DFT results

Crystal  Space group  Functional  Remark  Result
LaAu2GaGe  I4mm  DFT (r2SCAN)  -  magnetic moment 0.00 μB per atom
thallium indium sulfide-III  -  DFT (r2SCAN)  -  magnetic moment 0.00 μB per atom
CoMn2Pt4  P2/m  DFT (r2SCAN)  -  density 15.62 g/cm³; cohesive energy 5.30 eV/atom
AlFeIrO6  P312  r2SCAN+U  -  formation energy -1.71 eV per atom
F3OW  Immm  r2SCAN+rVV10  -  formation energy -2.59 eV per atom
GeS3Tl2  P-1  HSEsol  -  magnetic moment 0.00 μB per atom
Bi2Pt3Tl4  I4/mcm  DFT (r2SCAN)  -  density 13.68 g/cm³; energy above competing phases 71 meV/atom; cohesive energy 3.43 eV/atom; states at Fermi level 0.33 per eV per atom
C2CoCuN2  Cc  DFT (r2SCAN)  -  magnetic moment 0.00 μB per atom
CsHo2CuSe4  Cmcm  DFT-PBE  4f levels left out  calculated band gap 0.99 eV
WSF4  Pca21  r2SCAN+U+rVV10  -  density 4.67 g/cm³; energy above competing phases 45 meV/atom
LaSSb  P4/nmm  DFT (r2SCAN)  -  formation energy -1.83 eV per atom
BHf3Na2S4  R-3m  DFT (r2SCAN)  -  magnetic moment 0.00 μB per atom